Compound & Symmetry & System & Method & Remark & Calculated gap between filled and empty levels [eV] \\
\hline
Ga2Al3N5 & R3m & neutral N vacancy (site 3 of 5), 40-atom cell & HSE06 & - & 0.000 \\
CaGe$_3$S$_4$ & Pm & neutral hydrogen at an interstitial site, cell size N$_{atoms}$ = 32 & HSE06 & - & 0.000 \\
ScAlN2 & P4mm & Ti substituting for Sc (site 1 of 3), 1 in 12 & HSE06 & - & 0.000 \\
Hg$_6$S$_5$Te & C2 & chlorine incorporated on the sulfur sublattice (site 3 of 3), 1/15 substitution & HSE06+D3(BJ) & - & 0.000 \\
2H-CuAlO2 & P63/mmc & Ru substituting for Al, 25% Ru & PBEsol & doubtful: the moment doesn't fit the electron count, so bands are partly filled on this k-mesh & 0.000 \\
Cd$_2$Hg$_3$Te$_7$Zn$_2$ & P1 & indium incorporated on the mercury sublattice (site 3 of 3), 1/6 substitution & PBEsol & - & 0.000 \\
AsIn$_6$P$_4$Sb & P3m1 & germanium incorporated on the arsenic sublattice, 1/4 substitution & LDA & doubtful: the moment doesn't fit the electron count, so bands are partly filled on this k-mesh & 0.000 \\
AlIn$_4$N$_6$Sc & C2 & neutral indium vacancy (site 3 of 4), cell size N$_{atoms}$ = 36 & PBEsol & - & 0.208 \\
Hg$_7$Se$_2$Te$_5$ & Cm & bismuth incorporated on the tellurium sublattice (site 2 of 5), with 10% bismuth & HSE06 & - & 0.000 \\
zinc-blende HgSe & - & magnesium incorporated on the mercury sublattice, 1/16 substitution & HISS+SOC & - & 0.193 \\
stannite Cu$_2$GeHgS$_4$ & I-42m & - & LDA & - & 0.059 \\
As$_2$In$_5$PSb$_2$ & Imm2 & aluminum incorporated on the indium sublattice (next to 2 P and 2 Sb), with 10% aluminum & rev-vdW-DF2 & - & 0.035 \\
Ge$_{13}$Sn & Cm & - & HSE06 & - & 0.065 \\
CSi$_{10}$Sn & Pm & neutral silicon vacancy (site 1 of 10), cell size N$_{atoms}$ = 48 & SCAN+rVV10 & - & 0.000 \\
BeHg$_6$Te$_7$ & R3 & neutral beryllium interstitial, cell size N$_{atoms}$ = 28 & r2SCAN & - & 0.189 \\
GaAl7P8 & P3m1 & neutral Al-on-P antisite (site 3 of 8), 48-atom cell & WC & doubtful & 0.000 \\